Computed values

1. InMg2N4Sb (space group Pmn21): r2SCAN field gradient Vzz (Mg) -0.41 ×10²¹ V/m², field gradient's asymmetry (Mg) 0.83, quadrupole coupling size (Mg) 1.96 MHz, highest NQR line (Mg) 0.534 MHz, field gradient Vzz (In) -3.16 ×10²¹ V/m², field gradient's asymmetry (In) 0.79
2. Lu2Hf2O7 (space group C2/m): r2SCAN theoretical least direct gap 4.86 eV, theoretical band gap with spin-orbit coupling 4.49 eV
3. LaPdPtSb2 (space group P4/nmm): r2SCAN absorption of a small sphere in water (400 to 700 nm) 17 μm²/μm³, absorption of a small sphere in water (700 to 1350 nm) 7.6 μm²/μm³
4. Ba3Hf2O9Sc (space group P-3m1): r2SCAN log moment slope with log volume 0.39, hydrostatic bulk modulus 152 GPa